A sheet of MoSe2 (+2.4% uniaxial strain in its plane, at right angles to a shortest lattice vector, other dimensions held) was studied in rSCAN, where its electron affinity χ equals 4.27 eV.